DFT results

r2SCAN on r2SCAN+rVV10 geometries gives one Kr atom in amorphous Ta2O5 (remark: not checked against measurements; a learned potential made the glass; in some cells one of the path's saddles is unconfirmed, so the barrier may be too low, or the energy may include a settling of the glass) a median activation energy of permeability for 5 model cells (peak of the lowest-barrier path across the glass, gas-phase reference) of 4.08 eV and an activation energy for diffusion, from the most stable site to the top of the easiest path through the glass (median of 5 cells) of 3.21 eV.
r2SCAN on r2SCAN+rVV10 geometries gives one N2 molecule in amorphous phase of MgSiO3 (at one cell's bottleneck, in a ring of 3 Mg, 3 Si and 6 O atoms, centred 1.32 Å from the nearest atom of the undisturbed glass, closest contact N to Mg 2.33 Å) (remark: not checked against measurements; a learned potential made the glass; bonds of the glass change; a lower path may be missing; the top is approximate, as no saddle converged) an overall permeation barrier along the optimal minimum-energy path (MEP) through the glass, referenced to the isolated gas species of 3.60 eV and a diffusion activation energy ED (maximum along the most favourable pathway through the glass, measured from the most stable site) of 3.27 eV.
rev-vdW-DF2 on r2SCAN+rVV10 geometries gives one N2 molecule in amorphous phase of As2Se3 (remark: not checked against measurements; a learned potential made the glass; in some cells one of the path's saddles is unconfirmed, so the barrier may be too low, or a lower path may be missing, or the top is approximate, as no saddle converged, or what the saddle joins is unconfirmed, or the barrier is only a lower bound for its path) a median activation energy of permeability for 5 model cells (peak of the lowest-barrier path across the glass, gas-phase reference) of 0.73 eV and an activation energy for diffusion, from the most stable site to the top of the easiest path through the glass (median of 5 cells) of 0.80 eV.
r2SCAN on r2SCAN+rVV10 geometries predicts that one triplet O2 molecule in amorphous phase of La2Si2O7 (at one supercell's bottleneck, with a closest O–O contact of 2.45 Å and its centre 1.75 Å from the nearest atom of the empty host) (remark: not checked against measurements; a learned potential made the glass; bonds of the glass change; the search can miss sites where the gas takes an electron or reacts; the barrier is only a lower bound for its path; a lower path may be missing) has an overall permeation barrier along the optimal minimum-energy path (MEP) through the glass, referenced to the isolated gas species of 1.83 eV and a diffusion activation energy ED (maximum along the most favourable pathway through the glass, measured from the most stable site) of 1.80 eV.
rev-vdW-DF2 on r2SCAN+rVV10 geometries predicts that one Kr atom in amorphous phase of Al3O3N (at one cell's bottleneck, in a ring of 5 Al, 3 N and 2 O atoms, centred 1.85 Å from the nearest atom of the undisturbed glass, closest contact Kr to Al 2.33 Å) (remark: not checked against measurements; a learned potential made the glass; bonds of the glass change; a lower path may be missing) has an overall permeation barrier along the optimal minimum-energy path (MEP) through the glass, referenced to the isolated gas species of 7.69 eV and a diffusion activation energy ED (maximum along the most favourable pathway through the glass, measured from the most stable site) of 4.81 eV.
rev-vdW-DF2 on r2SCAN+rVV10 geometries gives one Cl2 molecule in SiO2 glass of ordinary density modelled by the bond-switching method (remark: not checked against measurements; the glass is a bond-switching model) a median activation energy of permeability for 5 model cells (peak of the lowest-barrier path across the glass, gas-phase reference) of 1.61 eV and an activation energy for diffusion, from the most stable site to the top of the easiest path through the glass (median of 5 cells) of 1.91 eV.